DFT results

1. LiRuF6 in #149, (11-20) plane strained biaxially by +2%: DD-PBE0 net magnetic moment μ 0.38 μB/atom
2. W2AuPd3 in #25, +1.6% axial strain in the [001] direction: EAM (force field) lowest optical phonon frequency at Γ (imaginary shown as negative) 24.03 cm^-1
3. ScPdF6 in #2: GGA-PBEsol density of states N(E) averaged over approximately E_F ± 0.2 eV 0.547 states/eV per atom
4. CaNb2Ir2 in #139: GGA-PBEsol elastic modulus C33 221.3 GPa, elastic modulus C44 45.85 GPa, direction-averaged Drude plasma frequency 3.575 eV, in-plane Drude plasma frequency 3.617 eV, c-axis Drude plasma frequency 3.489 eV, mean ρ_0 × λ over crystal directions 17.10 10⁻¹⁶ Ω m²
5. SiC in P42/mnm, -2% uniaxial strain along [100]: GFN1-xTB (tight binding) E(ε) − E(0) 4.467 meV/atom, σ (uniaxial, tension positive) -6.004 GPa
6. Ge (germanium) in #166: MS0 calculated energy gap 0.00 eV
7. Ca2MgSe3 in Immm: rev-vdW-DF2 calculated energy gap 2.24 eV
8. NbMo3CN in #44: SevenNet-0 (machine-learned potential) volume per atom 12.9 Å3/atom
9. AlNbO4 (aluminum niobate) in #65: RPA@r²SCAN E_form -2.98 eV/atom
10. GaAlB2N4 in #160, +2% biaxial strain parallel to (0001), zero out-of-plane strain: GGA-PBEsol E(ε) − E(0) 11.15 meV/atom, ⟨σ_∥⟩ (tension positive) 10.78 GPa
11. RuO2 in P42/mnm: rVV10 density of states N(E) averaged over approximately E_F ± 0.2 eV 0.618 states/eV per atom
12. TiMoRu3Ni3 in #99: r2SCAN meta-GGA lattice parameter a 3.723 angstrom, cell parameter along the c axis 7.413 angstrom, volumetric mass density 10.07 g/cm³, mean distance to the closest neighbouring atom 2.559 angstrom
13. SrAg2Zn2 in #139: GGA-PBEsol ρλ along the c-axis 12.51 10⁻¹⁶ Ω m²
14. YHfN2 in #166: DFT-LDA volume per atom 12.3 Å3/atom
15. SrCaSc4O8 in #216: DFT-LDA (remark: doubtful: it includes the strain energy of another functional's geometry) energy relative to the composition-weighted average of CaSc2O4 and SrSc2O4 in their Fd-3m forms 3.592 meV/atom
16. antiperovskite Y3AlC: GGA-PBEsol (remark: doubtful: differences from other cells or methods may come from unequal k-meshes, smearings or other settings; without LO-TO splitting) top zone-centre optical mode 314 cm^-1